1. CsRb₂KS₂ [No. 115]: DFT (r2SCAN) (remark: without LO-TO splitting) highest optical phonon frequency at Γ 181 cm^-1
2. Hg₂Be₃S₄Se [No. 160]: TPSSh calculated band gap 0.17 eV
3. Au₂As [No. 225]: hybrid DFT (HSE06) (remark: without LO-TO splitting) highest optical phonon frequency at Γ 105 cm^-1
4. AgCuO2 [Pmmm]: rMS-RPBEl electronic density of states near the Fermi level (within about 0.2 eV) 0.487 states/eV per atom, avg. Fermi velocity v_F 3.339 10⁵ m/s
5. RbK₄CuO₂Te [No. 123]: DFT (r2SCAN) atomic volume 29.5 Å^3/atom
6. ZnGeTe₂ [No. 160]: rev-vdW-DF2 electron effective mass m* 0.19 m0
7. ScIn₂AlN₄ [No. 38]: PET-MAD-S 1.6 (machine-learned potential) formation energy from the elements -0.86 eV atom⁻¹
8. NbTaW₂Mo₄ [No. 123]: HISS calculated band gap 0.00 eV
9. SrCuAgGeS₃Se [No. 1]: HISS (remark: doubtful: this method may have relaxed the cell to another structure than the given one) lowest q = 0 optical phonon frequency ν_opt (minus sign if imaginary) 34.45 cm^-1
10. VRuSi [P63/mmc]: vdW-DF-cx electronic density of states near the Fermi level (within about 0.2 eV) 0.705 states/eV per atom
11. CdBiS₂Br [No. 12]: DFT (r2SCAN) highest Gamma-point phonon wavenumber of the calculated cell 303.0 cm^-1
12. ZrMoTe₄ [No. 59]: hybrid DFT (HSE06) (remark: doubtful: it includes the strain energy of another functional's geometry) formation energy from the elements -0.55 eV atom⁻¹
13. ZrSi2-type HfGe₂: HISS calculated band gap 0.00 eV; vs experiment: band gap 0 eV (a metal, no gap)
14. Lu₃ScSe₃O₄ [No. 38]: DFT-PBEsol (remark: without LO-TO splitting) highest optical phonon frequency at Γ 537 cm^-1
15. Ag₂In₂Se₃Te [No. 5]: PBEsol+D3 atomic volume 28.3 Å^3/atom
16. greenockite (CdS), -2% axial strain in the [0001] direction: DFT-PBEsol (remark: doubtful) one-third of the trace of the high-frequency dielectric tensor 6.246, isotropically averaged refractive index n(λ → ∞) 2.499; vs experiment: unstrained CdS (hexagonal, P63mc): electronic permittivity 5.3 (298 K); unstrained CdS (wurtzite, P63mc): refractive index 2.529